* Al7ScN8 (Cm, No. 8), Fe interstitial defect, an ordered alloy: HSE06 minimum Fe–N interatomic distance in charge state +3 1.92 angstrom, minimum Fe–N interatomic distance in charge state +2 1.99 angstrom, minimum Fe–N interatomic distance in charge state +1 2.04 angstrom, minimum Fe–N interatomic distance in charge state 0 1.86 angstrom, minimum Fe–N interatomic distance in charge state -1 1.89 angstrom